Calculated properties

We ran transition-state theory on r2SCAN+rVV10 with PBEsol's prefactor on an individual Bi atom on the (100) surface of Mo (remark: this method missed its lab check on barriers; the slab's magnetism may be an artefact) and found that its per-path rate constant for hopping in the lowest-barrier direction at 25 °C is 0.00027 s⁻¹, its per-path rate constant for hopping in the lowest-barrier direction at 100 °C is 0.44 s⁻¹, its per-path rate constant for hopping in the lowest-barrier direction at 250 °C is 2000 s⁻¹ and its per-path rate constant for hopping in the lowest-barrier direction at 400 °C is 210000 s⁻¹.
When Co on Ru(0001)-supported pseudomorphic bilayer Pd (one adatom) is calculated with transition-state theory on r2SCAN+rVV10 (remark: not checked against measurements; the added element's arrangement is assumed), the per-path rate constant for hopping in the lowest-barrier direction at 25 °C is 1.4e+10 s⁻¹ and the per-path rate constant for hopping in the lowest-barrier direction at 100 °C is 3.6e+10 s⁻¹.
When one Ga atom adsorbed on θ-TaN(0001) with NH occupying every site of the next N layer is calculated with transition-state theory on rev-vdW-DF2 (remark: the same calculation in r2SCAN+rVV10 missed its lab check on barriers; an idealized termination), the per-path rate constant for hopping in the lowest-barrier direction at 25 °C is 2.2e+10 s⁻¹ and the per-path rate constant for hopping in the lowest-barrier direction at 100 °C is 5.8e+10 s⁻¹.
We ran transition-state theory on rev-vdW-DF2 with r2SCAN+rVV10's prefactor on a single Ta adatom on uncoated MgO(100) (remark: the same calculation in r2SCAN+rVV10 missed its lab check on barriers; functionals disagree on its spin) and found that its per-path rate constant for hopping in the lowest-barrier direction at 25 °C is 1.9 s⁻¹, its per-path rate constant for hopping in the lowest-barrier direction at 100 °C is 450 s⁻¹, its per-path rate constant for hopping in the lowest-barrier direction at 250 °C is 230000 s⁻¹ and its per-path rate constant for hopping in the lowest-barrier direction at 400 °C is 7.4e+06 s⁻¹.
We ran transition-state theory on rev-vdW-DF2 on a lone Pd adatom on Ti-terminated TiN(111) with nothing else adsorbed (remark: the same calculation in r2SCAN+rVV10 missed its lab check on barriers; the program warned about an electronic state) and found that its per-path rate constant for hopping in the lowest-barrier direction at 25 °C is 4e+09 s⁻¹, its per-path rate constant for hopping in the lowest-barrier direction at 100 °C is 1.3e+10 s⁻¹ and its per-path rate constant for hopping in the lowest-barrier direction at 250 °C is 5.1e+10 s⁻¹.
We ran transition-state theory on RPBE on a single tungsten adatom on aluminum (111) subjected to 1.5% in-plane biaxial compression (remark: not checked against measurements; the adatom is metastable, as it's lower once it enters or rearranges the surface; the prefactor is assumed, and may be tenfold off; only a scale, as the barrier is under 3 kT) and found that its per-path rate constant for hopping in the lowest-barrier direction at 100 °C is 4.7e+11 s⁻¹, its per-path rate constant for hopping in the lowest-barrier direction at 250 °C is 1.5e+12 s⁻¹ and its per-path rate constant for hopping in the lowest-barrier direction at 400 °C is 3e+12 s⁻¹.
When an individual Au atom on the (0001) surface of Re is calculated with transition-state theory on r2SCAN+rVV10 (remark: this method missed its lab check on barriers), the per-path rate constant for hopping in the lowest-barrier direction at 25 °C is 1.7e+08 s⁻¹, the per-path rate constant for hopping in the lowest-barrier direction at 100 °C is 1.1e+09 s⁻¹, the per-path rate constant for hopping in the lowest-barrier direction at 250 °C is 8.4e+09 s⁻¹ and the per-path rate constant for hopping in the lowest-barrier direction at 400 °C is 2.6e+10 s⁻¹.
We ran transition-state theory on rev-vdW-DF2 with r2SCAN+rVV10's prefactor on an individual tantalum atom on otherwise adsorbate-free germanium (100) with rows of buckled dimers forming a p(2×2) structure (remark: the same calculation in r2SCAN+rVV10 missed its lab check on barriers; it lies within the top layers, so is no ordinary adatom) and found that its per-path rate constant for hopping in the lowest-barrier direction at 25 °C is 3.5e-28 s⁻¹, its per-path rate constant for hopping in the lowest-barrier direction at 100 °C is 4.3e-20 s⁻¹, its per-path rate constant for hopping in the lowest-barrier direction at 250 °C is 7e-11 s⁻¹ and its per-path rate constant for hopping in the lowest-barrier direction at 400 °C is 9e-06 s⁻¹.
When a single F adatom on bare TaC(100) is calculated with transition-state theory on r2SCAN+rVV10 (remark: this method missed its lab check on barriers), the per-path rate constant for hopping in the lowest-barrier direction at 25 °C is 2.4e-08 s⁻¹, the per-path rate constant for hopping in the lowest-barrier direction at 100 °C is 0.00029 s⁻¹, the per-path rate constant for hopping in the lowest-barrier direction at 250 °C is 13 s⁻¹ and the per-path rate constant for hopping in the lowest-barrier direction at 400 °C is 5000 s⁻¹.
We ran transition-state theory on r2SCAN+rVV10 on a single Y adatom on bare AlN(10-10) (remark: this method missed its lab check on barriers) and found that its per-path rate constant for hopping in the lowest-barrier direction at 25 °C is 0.084 s⁻¹, its per-path rate constant for hopping in the lowest-barrier direction at 100 °C is 51 s⁻¹, its per-path rate constant for hopping in the lowest-barrier direction at 250 °C is 75000 s⁻¹ and its per-path rate constant for hopping in the lowest-barrier direction at 400 °C is 4.3e+06 s⁻¹.
When an individual Ti atom on the (0001) surface of Hf is calculated with transition-state theory on RPBE with PBEsol's prefactor (remark: the same calculation in r2SCAN+rVV10 missed its lab check on barriers; the slab's magnetism may be an artefact; only a scale, as the barrier is under 3 kT), the per-path rate constant for hopping in the lowest-barrier direction at 25 °C is 1.4e+11 s⁻¹, the per-path rate constant for hopping in the lowest-barrier direction at 100 °C is 2.4e+11 s⁻¹, the per-path rate constant for hopping in the lowest-barrier direction at 250 °C is 4.2e+11 s⁻¹ and the per-path rate constant for hopping in the lowest-barrier direction at 400 °C is 5.9e+11 s⁻¹.
We ran transition-state theory on HSE06//r2SCAN+rVV10 with r2SCAN+rVV10's prefactor on an individual palladium adatom on the surface of monolayer 1T-PtSe<sub>2</sub> (remark: the same calculation in r2SCAN+rVV10 missed its lab check on barriers; only a scale, as the barrier is under 3 kT) and found that its per-path rate constant for hopping in the lowest-barrier direction at 400 °C is 1.4e+11 s⁻¹.
We ran transition-state theory on PBEsol with r2SCAN+rVV10's prefactor on a single Co adatom on one layer of pseudomorphic Rh on Ir(111) (remark: not checked against measurements; the added element's arrangement is assumed) and found that its per-path rate constant for hopping in the lowest-barrier direction at 25 °C is 2.2e+08 s⁻¹, its per-path rate constant for hopping in the lowest-barrier direction at 100 °C is 1.4e+09 s⁻¹, its per-path rate constant for hopping in the lowest-barrier direction at 250 °C is 1.1e+10 s⁻¹ and its per-path rate constant for hopping in the lowest-barrier direction at 400 °C is 3.4e+10 s⁻¹.
We ran transition-state theory on PBEsol with r2SCAN+rVV10's prefactor on isolated Ti_ad on Ag(111) (biaxial tension, ε = 3%) (remark: not checked against measurements; only a scale, as the barrier is under 3 kT) and found that its per-path rate constant for hopping in the lowest-barrier direction at 25 °C is 6.6e+11 s⁻¹, its per-path rate constant for hopping in the lowest-barrier direction at 100 °C is 8.2e+11 s⁻¹, its per-path rate constant for hopping in the lowest-barrier direction at 250 °C is 1.1e+12 s⁻¹ and its per-path rate constant for hopping in the lowest-barrier direction at 400 °C is 1.2e+12 s⁻¹.
We ran transition-state theory on r2SCAN+rVV10 on an individual Cr atom on the (100) surface of Au (remark: this method missed its lab check on barriers) and found that its per-path rate constant for hopping in the lowest-barrier direction at 25 °C is 9.2 s⁻¹, its per-path rate constant for hopping in the lowest-barrier direction at 100 °C is 2000 s⁻¹, its per-path rate constant for hopping in the lowest-barrier direction at 250 °C is 940000 s⁻¹ and its per-path rate constant for hopping in the lowest-barrier direction at 400 °C is 2.8e+07 s⁻¹.
When a single Co adatom on Cu(111) with Cr in a quarter of its top layer is calculated with transition-state theory on RPBE with PBEsol's prefactor (remark: not checked against measurements; functionals disagree on its spin; the added element's arrangement is assumed; only a scale, as the barrier is under 3 kT), the per-path rate constant for hopping in the lowest-barrier direction at 400 °C is 7.4e+10 s⁻¹.
When a single Co adatom on the Ta(110) surface whose outermost layer is one-quarter Mg is calculated with transition-state theory on PBEsol with r2SCAN+rVV10's prefactor (remark: not checked against measurements; functionals disagree on its spin; the added element's arrangement is assumed), the per-path rate constant for hopping in the lowest-barrier direction at 25 °C is 1.2e-15 s⁻¹, the per-path rate constant for hopping in the lowest-barrier direction at 100 °C is 4.4e-10 s⁻¹, the per-path rate constant for hopping in the lowest-barrier direction at 250 °C is 0.00095 s⁻¹ and the per-path rate constant for hopping in the lowest-barrier direction at 400 °C is 3.1 s⁻¹.
When an individual Hf atom on the (111) surface of Pt is calculated with transition-state theory on r2SCAN+rVV10 (remark: this method missed its lab check on barriers; the program warned about an electronic state), the per-path rate constant for hopping in the lowest-barrier direction at 25 °C is 1.4e+09 s⁻¹, the per-path rate constant for hopping in the lowest-barrier direction at 100 °C is 6.4e+09 s⁻¹, the per-path rate constant for hopping in the lowest-barrier direction at 250 °C is 3.5e+10 s⁻¹ and the per-path rate constant for hopping in the lowest-barrier direction at 400 °C is 8.8e+10 s⁻¹.
When an individual H atom on the (0001) surface of Os is calculated with transition-state theory on r2SCAN+rVV10 (remark: this method missed its lab check on barriers; only a scale, as the barrier is under 3 kT), the per-path rate constant for hopping in the lowest-barrier direction at 250 °C is 1.2e+12 s⁻¹ and the per-path rate constant for hopping in the lowest-barrier direction at 400 °C is 2.2e+12 s⁻¹.
When an individual Zr atom on the (0001) surface of Mg is calculated with transition-state theory on RPBE with r2SCAN+rVV10's prefactor (remark: the same calculation in r2SCAN+rVV10 missed its lab check on barriers; only a scale, as the barrier is under 3 kT), the per-path rate constant for hopping in the lowest-barrier direction at 100 °C is 8.4e+10 s⁻¹, the per-path rate constant for hopping in the lowest-barrier direction at 250 °C is 1.8e+11 s⁻¹ and the per-path rate constant for hopping in the lowest-barrier direction at 400 °C is 2.8e+11 s⁻¹.
When an individual Ge atom on the (211) surface of W is calculated with transition-state theory on r2SCAN+rVV10 with PBEsol's prefactor (remark: this method missed its lab check on barriers; the program warned about an electronic state; the slab's magnetism may be an artefact), the per-path rate constant for hopping in the lowest-barrier direction at 25 °C is 5700 s⁻¹, the per-path rate constant for hopping in the lowest-barrier direction at 100 °C is 310000 s⁻¹, the per-path rate constant for hopping in the lowest-barrier direction at 250 °C is 3.1e+07 s⁻¹ and the per-path rate constant for hopping in the lowest-barrier direction at 400 °C is 3.9e+08 s⁻¹.
We ran transition-state theory on rev-vdW-DF2 with r2SCAN+rVV10's prefactor on a single H adatom on uncoated ZrN(100) (remark: the same calculation in r2SCAN+rVV10 missed its lab check on barriers; the program warned about an electronic state) and found that its per-path rate constant for hopping in the lowest-barrier direction at 25 °C is 7.6e+08 s⁻¹, its per-path rate constant for hopping in the lowest-barrier direction at 100 °C is 4.8e+09 s⁻¹, its per-path rate constant for hopping in the lowest-barrier direction at 250 °C is 4e+10 s⁻¹ and its per-path rate constant for hopping in the lowest-barrier direction at 400 °C is 1.3e+11 s⁻¹.
When an individual chromium adatom on the surface of monolayer 1T-ZrS<sub>2</sub> is calculated with transition-state theory on PBEsol with r2SCAN+rVV10's prefactor (remark: the same calculation in r2SCAN+rVV10 missed its lab check on barriers; a closer site of lower spin may have been missed), the per-path rate constant for hopping in the lowest-barrier direction at 25 °C is 0.0025 s⁻¹, the per-path rate constant for hopping in the lowest-barrier direction at 100 °C is 3.0 s⁻¹, the per-path rate constant for hopping in the lowest-barrier direction at 250 °C is 9500 s⁻¹ and the per-path rate constant for hopping in the lowest-barrier direction at 400 °C is 830000 s⁻¹.
We ran transition-state theory on RPBE with r2SCAN+rVV10's prefactor on an individual Ge atom on the (100) surface of Rh (remark: the same calculation in r2SCAN+rVV10 missed its lab check on barriers) and found that its per-path rate constant for hopping in the lowest-barrier direction at 25 °C is 0.023 s⁻¹, its per-path rate constant for hopping in the lowest-barrier direction at 100 °C is 17 s⁻¹, its per-path rate constant for hopping in the lowest-barrier direction at 250 °C is 33000 s⁻¹ and its per-path rate constant for hopping in the lowest-barrier direction at 400 °C is 2.1e+06 s⁻¹.
We ran transition-state theory on RPBE with PBEsol's prefactor on an individual O atom on the (100) surface of Pd (remark: the same calculation in r2SCAN+rVV10 missed its lab check on barriers; the slab's magnetism may be an artefact) and found that its per-path rate constant for hopping in the lowest-barrier direction at 25 °C is 1.2e+10 s⁻¹ and its per-path rate constant for hopping in the lowest-barrier direction at 100 °C is 3.5e+10 s⁻¹.
When a single Y adatom on Ti(0001) is calculated with transition-state theory on RPBE with PBEsol's prefactor (remark: the same calculation in r2SCAN+rVV10 missed its lab check on barriers; only a scale, as the barrier is under 3 kT), the per-path rate constant for hopping in the lowest-barrier direction at 25 °C is 1.1e+11 s⁻¹, the per-path rate constant for hopping in the lowest-barrier direction at 100 °C is 1.7e+11 s⁻¹, the per-path rate constant for hopping in the lowest-barrier direction at 250 °C is 2.9e+11 s⁻¹ and the per-path rate constant for hopping in the lowest-barrier direction at 400 °C is 3.8e+11 s⁻¹.
When a single Bi adatom on monolayer MoTe2 is calculated with transition-state theory on rev-vdW-DF2 with r2SCAN+rVV10's prefactor (remark: the same calculation in r2SCAN+rVV10 missed its lab check on barriers; a closer site of lower spin may have been missed; only a scale, as the barrier is under 3 kT), the per-path rate constant for hopping in the lowest-barrier direction at 25 °C is 4.5e+10 s⁻¹, the per-path rate constant for hopping in the lowest-barrier direction at 100 °C is 7.6e+10 s⁻¹, the per-path rate constant for hopping in the lowest-barrier direction at 250 °C is 1.4e+11 s⁻¹ and the per-path rate constant for hopping in the lowest-barrier direction at 400 °C is 2e+11 s⁻¹.
We ran transition-state theory on rev-vdW-DF2 with r2SCAN+rVV10's prefactor on a single Pb adatom on 1L h-BN (remark: the same calculation in r2SCAN+rVV10 missed its lab check on barriers; the search for paths was incomplete; a saddle lies slightly off the traced path) and found that its per-path rate constant for hopping in the lowest-barrier direction at 25 °C is 2.7e+09 s⁻¹, its per-path rate constant for hopping in the lowest-barrier direction at 100 °C is 9.9e+09 s⁻¹ and its per-path rate constant for hopping in the lowest-barrier direction at 250 °C is 4.3e+10 s⁻¹.
When the Ge monomer on monolayer WSe<sub>2</sub> is calculated with transition-state theory on HSE06//r2SCAN+rVV10 with r2SCAN+rVV10's prefactor (remark: the same calculation in r2SCAN+rVV10 missed its lab check on barriers), the per-path rate constant for hopping in the lowest-barrier direction at 25 °C is 300000 s⁻¹, the per-path rate constant for hopping in the lowest-barrier direction at 100 °C is 5.6e+06 s⁻¹, the per-path rate constant for hopping in the lowest-barrier direction at 250 °C is 1.5e+08 s⁻¹ and the per-path rate constant for hopping in the lowest-barrier direction at 400 °C is 9.7e+08 s⁻¹.